Calculated properties

We ran DFT (r2SCAN) on CoPd3Si8 (Cmmm) and found that its E_form is -0.22 eV atom⁻¹.